First-principles data

Substitutional lanthanum on the silicon site in Si2ON2 (Cmc21, orthorhombic) (Δμ_i = 0 for all elements, relative to the elemental phases) was studied in r2SCAN with HSE06 band edges (remark: not converged with the cell's size; not checked against measurements), where its defect formation enthalpy with the Fermi energy at midgap equals 2.61 eV and its defect charge state q (E_F at midgap) equals -1 e.

6-atom Ru cluster on the Ir(111) surface (most stable configuration found, no reaction with the surface) was studied in PBEsol (remark: the same calculation in r2SCAN+rVV10 missed its lab check), where its binding energy per atom relative to isolated adatoms (positive = bound) equals 0.95 eV, its ΔE for detaching one adatom to infinite separation on the surface equals 1.58 eV, its formation energy per metal atom (reference: bulk metal) equals 1.15 eV, its E_b/n relative to isolated gas-phase atoms (positive = bound) equals 6.62 eV, its E_4 + E_2 − E_N (adsorbed clusters, N the total number of atoms) equals 1.86 eV and its E_3 + E_3 − E_N (adsorbed clusters, N the total number of atoms) equals 1.84 eV.